Computed values

MgPd2Sn in P4/mmm
functional: r2SCAN
width of hyperbolic range: 0.00 eV
mean interband ε2 from 800 to 2500 nm: 13

Ba3FeS5 in Pnma
functional: r2SCAN+rVV10
log moment slope with log volume: 0.19
hydrostatic bulk modulus: 45.9 GPa

Y2FeSn6 in Cmmm
functional: r2SCAN
mean Bader basin volume (Y): 17.4 Å³
mean Bader basin volume (Fe): 14.8 Å³
mean Bader basin volume (Sn): 29.0 Å³

Y2Ru3Al in R-3m
functional: r2SCAN
states at the Fermi level per eV per atom of its element (Y 4d): 0.44
states at the Fermi level per eV per atom of its element (Ru 4d): 0.63
states at the Fermi level per eV per atom of its element (Al 3p): 0.27

La5Sn3P in P63/mcm
functional: r2SCAN
states at Fermi level with spin-orbit coupling: 0.14 per eV per atom

ScCl in R-3m
functional: r2SCAN+rVV10
reflectance (450 nm): 25 %
reflectance (550 nm): 34 %
reflectance (633 nm): 31 %
reflectance (650 nm): 31 %

Rb2ScPaS4 in P2/m
functional: r2SCAN+rVV10
computed band gap: 0.00 eV

Ti6FeAs2 in P-62m
functional: r2SCAN
states at the Fermi level: 0.61 per eV per atom

Y2FeIr3P4 in P-4m2
functional: r2SCAN
log moment slope with log volume: 2.07
hydrostatic bulk modulus: 169 GPa

LiAcPd2Ge2 in P-3m1
functional: r2SCAN
field gradient Vzz (Li): 0.14 ×10²¹ V/m²
field gradient's asymmetry (Li): 0.00
quadrupole coupling size (Li): 0.134 MHz
highest NQR line (Li): 0.067 MHz
field gradient Vzz (Ac): -0.45 ×10²¹ V/m²
field gradient's asymmetry (Ac): 0.00

Ac2SnI2 in R-3m
functional: r2SCAN+rVV10 shifted to the HSE06 gap
refractive index at 589 nm (across c): 2.72
refractive index at 589 nm (along c): 3.37

Y3MnB7 in Cmcm
functional: r2SCAN
states at the Fermi level per eV per atom of its element (Y 4d): 0.33
states at the Fermi level per eV per atom of its element (Mn 3d): 0.65
states at the Fermi level per eV per atom of its element (B 2p): 0.067